Compound; Space group; Case; Functional; Remark; Result
RbYO2; P63/mmc; pressure: 10 GPa; HSE06+BSE; -; 589 nm refractive index with excitonic contributions included 2.027
full-Heusler ScPd2Pb; -; -; AM05; -; "optical reflectance for 589 nm light 41.69 %; 589 nm refractive index 2.267; optical constant k at λ = 589 nm 2.209; 193 nm refractive index 1.155; optical constant k at λ = 193 nm 2.288"
ScPt6Ag; P4/mmm; under biaxial strain of +1.6% in the (001) plane; DFT-r2SCAN; -; calculated E_gap 0.0 eV
SrO4; P2/m; -; DFT-r2SCAN; doubtful: a missing or small moment may come from starting with too little spin, or none; electronic DOS in a window of about ±0.2 eV centered on the Fermi energy 1.223 states/eV per atom
Rh4Ni3PtGe4; P-43m; -; DFT-r2SCAN; -; calculated E_gap 0.0 eV
Hg2Zn3Te5; I-4m2; under biaxial strain of +1.5% in the (001) plane; SevenNet-l3i5 (machine-learned potential); -; "strain energy 1.833 meV/atom; average in-plane normal stress (+ tensile, − compressive) 0.602 GPa"
TiSi; P213; -; PBEsol+DMFT; -; "largest paramagnetic-state d-shell local moment at long times 0.173 Bohr magnetons; max. instantaneous d moment 1.640 Bohr magnetons; mass enhancement m*/m 1.156"
GaAl6P6Sb; R3m; -; DFT-PBEsol; -; electronic DOS in a window of about ±0.4 eV centered on the Fermi energy 0.064 states/eV per atom
AgSbH6; P4/mmm; P4/mmm order with 67% unlike pairs; DFT-PBEsol; -; atomic volume 13 Å³ per atom
C3IN; P21/m; -; HSE06+D3; -; calculated min. direct gap 4.434 eV
VMnIrRh; Pmmm; -; r²SCAN+rVV10; doubtful; magnetic moment per atom 0.5 μB per atom
LiNbRuGe; F-43m; -; DFT-HSE06; -; atomic volume 14 Å³ per atom